the Σ3 (112)[1-10] symmetric tilt grain boundary in bcc Mo, pulled along its normal at 0 K with the lateral lattice held, 20-site bicrystal 2.7 Å across at its narrowest with boundaries 13 Å apart | PBEsol (remark: not checked against measurements; too small to tell from the scatter between runs) | change in the ideal tensile strength from the perfect crystal's (that being pulled the same way in its smallest cell): -6.0 %
indium gallium zinc oxide (ZnInGaO₄) in R3m, #160, magnesium-for-gallium substitution (MgGa) | DD-RSH-CAM (remark: a lower state may be missing; this method missed its lab check on levels) | photoluminescence linewidth at room temperature for recombination of a conduction-band electron with the defect in charge state 0: 0.73 eV
Si dangling bond (back-bonded to two Ge and one Si) near the HfO₂/SiO₂/Si₀.₇₅Ge₀.₂₅(001) interface with Si₀.₇₅Ge₀.₂₅ strained to Si, 0.6 Å into the Si0.75Ge0.25 from interface 4, the lower (001) face of Si0.75Ge0.25 against SiO2, total charge 0, reaction: Si-H + H′2 → Si-H′ + HH′ | HSE06 + transition-state theory with a kT/h prefactor (remark: one path at one site in one model; more than one step, with one saddle converged; this method missed its lab check) | lg(kf/s⁻¹), ZPE-corrected, at 125 °C: -21.2 | lg(kf/s⁻¹), ZPE-corrected, at 400 °C: -7.1 | decadic logarithm of the ZPVE-corrected rate constant of the reverse reaction in s⁻¹ at 125 °C: -21.2 | decadic logarithm of the ZPVE-corrected rate constant of the reverse reaction in s⁻¹ at 400 °C: -7.1
amorphous In-Ga oxide (In:Ga = 1:1), Ga atom (bonded to 4 O at 1.80 to 1.86 Å), defect-free, quenched sample 1 | r2SCAN with semicore states (remark: such values missed their lab check; a learned potential made the glass) | C_Q(⁷¹Ga): -22.8 MHz
bare tungsten(110), tetrakis(tert-butoxo)hafnium adsorbed on a full inhibitor layer of butanethiol (bound by BuSH → C4H9* + S* + ½ H2; 2.7 per nm²), less one molecule per cell,, A = 1.48 nm² per cell | transition-state theory on rev-vdW-DF2//r2SCAN+rVV10 (remark: not checked against measurements; with estimated vibrations) | Arrhenius desorption activation energy of the intact molecule at 250 °C: 0.92 eV | log10 of the molecular desorption rate constant in s⁻¹ at 150 °C: 9.9 | log10 of the molecular desorption rate constant in s⁻¹ at 250 °C: 12.0
W_Si in TiSi₂(111) (C54 phase, Si termination, depth 0.6 Å), a < b < c setting | r2SCAN+rVV10 on rescaled rev-vdW-DF2 geometries (remark: the same calculation in rev-vdW-DF2 missed its lab check on pure metals; the clean surface is partly reconstructed) | substitution energy of W for Si relative to bulk W and bulk Si: 2.80 eV | E_segr from a like site at 4.4 Å depth to this site (negative if exothermic): 0.79 eV
bare a-HfO₂, MoCl5 adsorbed on a full inhibitor layer of butanethiol (bound by BuSH → C4H9S* + H*; 0.8 per nm²), A = 1.19 nm² per cell | HSE06-D3(BJ)//r2SCAN+rVV10 (remark: not checked against measurements; includes a rearrangement of the surface; one patch of a glass that a learned potential made) | molecular adsorption energy (negative if bound): -2.94 eV
a-In–Ga–Zn–O with cation ratio In:Ga:Zn = 1:3:2, O atom (neighbours Ga at 1.82 Å (which has 4 O), Ga at 1.83 Å (4 O), Zn at 2.11 Å (4 O)), pristine structure from quench run 2 | HSE06 ΔSCF on r2SCAN geometries (remark: not checked against measurements; a learned potential made the glass) | ΔEB(O 1s) with respect to the pristine-film O average: -0.02 eV
monoclinic ZrO2 in P21/c, Ti on Zr's site, charge +1, spin 1/2, about C1 symmetry, nucleus: O with 3 Zr at 2.03 to 2.21 Å, 2.78 Å from the atom with the most spin | HSE06 (remark: a lower, rearranged state exists) | isotropic hyperfine interaction with the oxygen-17 nucleus: -6.67 MHz | A_dip(¹⁷O) (A∥ = A_iso + 2A_dip): -6.38 MHz | quadrupolar coupling constant χ of oxygen-17: -1.21 MHz | η_EFG: 0.82 | spin density integrated over the atom's Voronoi cell: 0.035 electrons | s-projected spin magnetization within the atom's PAW sphere: 0.001 electrons
V_O near the a-Al₂O₃/a-In₃GaZn₂O₈ interface, 1.3 Å into the amorphous Al2O3 from interface 1, total charge +1, reaction: H in the O vacancy → the vacancy + H on a nearby anion | r2SCAN + harmonic transition-state theory (remark: one path at one site in one model; an end point may not be fully relaxed; the reactants have a lower arrangement; only H's modes are counted; no tunnelling; not checked against measurements) | kf,H/kf,D at 125 °C: 1.8 | kf,H/kf,D at 400 °C: 1.6
gas-phase reaction Mn(CF3)(CO)5 → Mn(CF3)(CO)4 + CO | PBE0-D3(BJ) (remark: this method missed its lab check) | bond dissociation enthalpy at 298 K: 154.7 kJ mol⁻¹ | entropy change of the reaction at 298 K and 1 bar: 144 J/(mol K)
gas-phase dissociative ionization e⁻ + AsMe2(NHMe) → AsMe2 + NHMe⁺ (rearranged) + 2 e⁻ | r2SCAN-D4//ωB97X-D3(BJ) (remark: not checked against measurements) | thermodynamic threshold (T = 0 K): 8.61 eV